Calculated properties

Formula; System; Functional; Remark; Result
reaction Rh(acac)(CO)2* → Rh(CH3C(O)CHC(CH2)O)(CO)2* + H* on Rh(111) precovered with 10.2 H per nm²; 1.57 nm² cell, acac: acetylacetonate; harmonic transition-state theory on rev-vdW-DF2; "this method missed its lab check on clean surfaces' barriers; may be too fast, as any rise to the separated fragments isn't counted"; "log10(k_f/s⁻¹) at 200 °C 9.3; log10(k_f/s⁻¹) at 300 °C 9.8; log10(k_f/s⁻¹) at 400 °C 10.2; log10 of the reactive sticking probability at 300 °C, assuming no blocking by the layer 0.0"
(0001) surface of ruthenium with every fcc hollow occupied by one hydrogen atom; "C atom (in C4H9O; bonded to 3 H and C) of reacted butanal (turned into C4H9O (with H from the slab, on Ru)), surface concentration Γ = 0.99 nm⁻²"; r2SCAN ΔSCF on r2SCAN+rVV10 geometries; "not checked against measurements; other products may be lower; the hole is probably overscreened in this small cell"; "core-level C 1s binding-energy shift (relative to C bonded to 3 H and C in gaseous butanal, after adding the adsorbate-free surface's work function) -1.07 eV; final-state (screening) part of the C 1s shift (relative to C bonded to 3 H and C in gaseous butanal, after adding the adsorbate-free surface's work function) -1.42 eV"